DFT results

formula  space group  system  functional  remark  result
rutile germanium dioxide  -  nearest-neighbor v_{O}–F_{O} pair, charge +1  r2SCAN  -  Bader charge of O (one atom 5.0 Å from the defect's centre) -1.30 e; Bader charge of O (one atom 5.2 Å from the defect's centre) -1.31 e
amorphous SiO2 with 4.1 Si-CH3 per nm²  -  O atom (in a molecule with no bond to the surface; bonded to C; accepting an H bond from O) of intact adsorbed hexafluoroacetylacetone (enol), coverage 0.69 per nm²  r2SCAN on r2SCAN+rVV10 geometries  one small patch, and a learned potential made the glass; at best metastable, as a reacted form is lower  Bader charge of O (ground state) -1.14 e; Bader charge of O (with the core hole, counting its charge) -0.69 e; adsorbate's gain of Bader electrons with the core hole (which overstates the charge transfer) 0.08
hydroxylated monoclinic ZrO2(-111) surface (4.5 bridging OH/nm²)  -  surface O atom (bonded to 2 H and Zr; donating an H bond to O, donating an H bond to S; 0.6 Å above the adsorbate-free surface's top heavy atom) beside reacted H2S (split into SH (on Zr) and H (on O)), coverage 0.75 per nm²  r2SCAN on r2SCAN+rVV10 geometries  other products may be lower  Bader charge of O (ground state) -1.34 e; Bader charge of O (with the core hole, counting its charge) -0.90 e
hydroxylated α-Al2O3(0001) (15.3 bridging OH/nm²)  -  surface O atom (bonded to 2 Al, and to Al of the adsorbate; accepting an H bond from O; level with the adsorbate-free surface's top heavy atom; one of 2 alike) beside the adsorbed product of the step (O)2AlMe* + H2O → (O)2Al(OH)* + CH4 (earlier: AlMe3 monomer binds at O-H and loses Me as CH4, then the grafted group loses Me as CH4 to another O-H), coverage 0.73 per nm²  r2SCAN on r2SCAN+rVV10 geometries  the product may have lower forms  Bader charge of O (ground state) -1.65 e; Bader charge of O (with the core hole, counting its charge) -0.93 e; range of the initial-state O 1s shifts over the like atoms (highest less lowest) 0.07 eV
monoclinic HfO2  P21/c  F on O's site next to a vacancy of Hf, charge -3, on the O site with 3 Hf at 2.04 to 2.14 Å  r2SCAN  -  Bader charge of O (one atom 3.1 Å from the defect's centre) -1.30 e; Bader charge of Hf (one atom 3.2 Å from the defect's centre) 2.61 e; Bader charge of O (mean over 2 atoms 3.3 Å from the defect's centre) -1.36 e; Bader charge of Hf (one atom 3.4 Å from the defect's centre) 2.61 e; Bader charge of O (mean over 3 atoms 3.5 Å from the defect's centre) -1.29 e; Bader charge of O (one atom 3.6 Å from the defect's centre) -1.36 e
cubic indium oxide  -  nearest-neighbor v_{O}–v_{In} pair, charge -1, on the In site with 6 O at 2.13 to 2.23 Å  r2SCAN  -  Bader charge of O (one atom 3.3 Å from the defect's centre) -1.28 e; Bader charge of O (mean over 2 atoms 3.5 Å from the defect's centre) -1.27 e; Bader charge of In (one atom 3.5 Å from the defect's centre) 1.94 e; Bader charge of O (one atom 3.6 Å from the defect's centre) -1.27 e; Bader charge of In (one atom 3.6 Å from the defect's centre) 1.93 e; Bader charge of In (one atom 4.0 Å from the defect's centre) 1.93 e
β-gallium oxide  -  nearest-neighbor O_{i}–Al_{Ga} pair, charge -2, on the Ga site with 6 O at 1.94 to 2.08 Å  r2SCAN  -  Bader charge of O (one atom 0.6 Å from the defect's centre) -1.41 e; Bader charge of Ga (one atom 1.7 Å from the defect's centre) 1.97 e; Bader charge of Ga (one atom 2.0 Å from the defect's centre) 1.94 e; Bader charge of O (one atom 2.0 Å from the defect's centre) -1.34 e; Bader charge of O (mean over 2 atoms 2.5 Å from the defect's centre, the lower in value of 2 sorts there) -1.39 e; Bader charge of O (one atom 2.5 Å from the defect's centre, the higher in value of 2 sorts there) -1.30 e
clean a-InGaZnO4 slab  -  surface O atom (bonded to Ga, and to C of the adsorbate; 0.2 Å above the adsorbate-free surface's top heavy atom) beside intact adsorbed CO, coverage 0.86 per nm²  r2SCAN on r2SCAN+rVV10 geometries  one small patch, and a learned potential made the glass; a bond of the surface opens  Bader charge of O (ground state) -1.18 e; Bader charge of O (with the core hole, counting its charge) -0.70 e
clean Si-Co-Si trilayer-terminated CoSi2(111)  -  O atom (bonded to O, and to Si and Co of the surface; one of 2 alike) of intact adsorbed O3, coverage 0.91 per nm²  r2SCAN on r2SCAN+rVV10 geometries  at best metastable, as a reacted form is lower  Bader charge of O (ground state) -0.76 e; Bader charge of O (with the core hole, counting its charge) -0.55 e; adsorbate's gain of Bader electrons with the core hole (which overstates the charge transfer) 0.79
gaseous acetylacetone (enol) (Hacac)  -  O atom (bonded to H and C; donating an H bond to O), isolated molecule  r2SCAN on r2SCAN+rVV10 geometries  -  Bader charge of O (ground state) -1.23 e; Bader charge of O (with the core hole, counting its charge) -0.72 e
wurtzite ZnO  P63mc  Ag on Zn's site next to interstitial H, charge 0  r2SCAN  -  Bader charge of O (one atom 2.0 Å from the defect's centre) -1.25 e; Bader charge of O (mean over 2 atoms 2.4 Å from the defect's centre) -1.23 e; Bader charge of O (one atom 2.5 Å from the defect's centre) -1.23 e; Bader charge of Zn (mean over 2 atoms 3.1 Å from the defect's centre) 1.28 e; Bader charge of Zn (one atom 3.2 Å from the defect's centre) 1.28 e; Bader charge of O (one atom 3.2 Å from the defect's centre) -1.27 e
bare NiAl(110)  -  O atom (in CO; bonded to C) of reacted W(CO)6 (split into C5O5W (on Al and Ni) and CO (on Ni)), coverage 1.08 per nm²  r2SCAN on r2SCAN+rVV10 geometries  other products may be lower  Bader charge of O (ground state) -1.14 e; Bader charge of O (with the core hole, counting its charge) -0.72 e; adsorbate's gain of Bader electrons with the core hole (which overstates the charge transfer) 1.04
H_fcc/Ru(0001) at θ_H = 1  -  O atom (in C2H5O; bonded to C, and to 3 Ru of the surface) of reacted MeCHO (turned into C2H5O (with H from the slab, on Ru)), coverage 0.99 per nm²  r2SCAN on r2SCAN+rVV10 geometries  other products may be lower  Bader charge of O (ground state) -1.04 e; Bader charge of O (with the core hole, counting its charge) -0.70 e; adsorbate's gain of Bader electrons with the core hole (which overstates the charge transfer) 0.56
monoclinic HfO2(010) between TiN(001) electrodes with 3.7 more O per nm²  -  O atom (bonded to 1 Al at 1.84 Å and 2 Hf at 2.04 to 2.22 Å; bonded to the added Al; 2.0 Å into the monoclinic HfO2(010) from the electrode's outer plane) at Al on Ti's site (in the electrode's outer plane) in a stack  r2SCAN  one small model of the interface  Bader charge of O (ground state) -1.47 e; gain of electrons on the atom with a core hole (in the bands within about 1 eV of the Fermi level) 0.00
an extra O atom in amorphous TiN  -  in one cell, at the most stable site, with nearby atoms Ti 1.91, Ti 1.95, Ti 2.31 Å away  r2SCAN  a most stable site has a host atom moved to another place, and a lower one may have been missed; a learned potential made the glass  Bader charge of O -1.29 e; rough partial volume of O 3.5 Å³; largest displacement of a host atom (one of N) 2.25 Å
clean Si(100)-p(2×2) surface with asymmetric dimers  -  O atom (in C4H10AlO; bonded to C and Al, and to Si of the surface) of reacted AlMe2(OiPr) (split into C4H10AlO (on Si) and CH3 (on Si)), coverage 0.85 per nm²  r2SCAN on r2SCAN+rVV10 geometries  other products may be lower  Bader charge of O (ground state) -1.49 e; Bader charge of O (with the core hole, counting its charge) -0.90 e; adsorbate's gain of Bader electrons with the core hole (which overstates the charge transfer) 0.28
O-covered Ir(111) (0.25 ML, fcc sites, 2×2)  -  O atom (in C10H10Co2O4; bonded to C; O-C 1.18 Å; one of 2 alike) of reacted dicobalt hexacarbonyl tert-butylacetylene (split into C10H10Co2O4 (on Ir), CO (on Ir and O) and CO2 (with O from the slab, with no bond to the surface)), coverage 0.98 per nm²  r2SCAN on r2SCAN+rVV10 geometries  other products may be lower  Bader charge of O (ground state) -1.11 e; Bader charge of O (with the core hole, counting its charge) -0.74 e; adsorbate's gain of Bader electrons with the core hole (which overstates the charge transfer) 0.91; range of the initial-state O 1s shifts over the like atoms (highest less lowest) 0.27 eV
orthorhombic Si2N2O (disilicon dinitride oxide)  Cmc21  P_{Si} defect, charge +1  r2SCAN  -  Bader charge of O (one atom 1.6 Å from the defect's centre) -1.60 e; Bader charge of N (mean over 3 atoms 1.6 Å from the defect's centre) -2.23 e; Bader charge of Si (mean over 2 atoms 2.9 Å from the defect's centre) 3.13 e; Bader charge of Si (mean over 4 atoms 3.0 Å from the defect's centre) 3.13 e; Bader charge of Si (one atom 3.2 Å from the defect's centre) 3.12 e; Bader charge of N (mean over 2 atoms 3.2 Å from the defect's centre) -2.31 e
bare MgO(100)  -  O atom (bonded to H and C, and to Mg of the surface; donating an H bond to O) of intact adsorbed acetylacetone (enol), coverage 0.71 per nm²  r2SCAN on r2SCAN+rVV10 geometries  at best metastable, as a reacted form is lower; less sure, as electrons probably drifted into a level that the hole pulls down  Bader charge of O (with the core hole, counting its charge) -0.79 e; adsorbate's gain of Bader electrons with the core hole (which overstates the charge transfer) 0.14
pristine Rh(111)  -  O atom (bonded to H and O) of intact adsorbed H2O2, coverage 1.01 per nm²  r2SCAN on r2SCAN+rVV10 geometries  at best metastable, as a reacted form is lower  Bader charge of O (ground state) -0.59 e; Bader charge of O (with the core hole, counting its charge) -0.52 e; adsorbate's gain of Bader electrons with the core hole (which overstates the charge transfer) 0.82
rhombohedral lanthanum aluminate  R-3c  Sn_{Al} defect, charge +1, atom: O with 1 Al at 1.87 Å, 1 Sn at 2.00 Å and 4 La at 2.51 to 3.02 Å, 2.0 Å from the defect  r2SCAN  -  Bader charge of O (ground state) -1.46 e; change in the Bader charge of O (from the perfect crystal) 0.09 e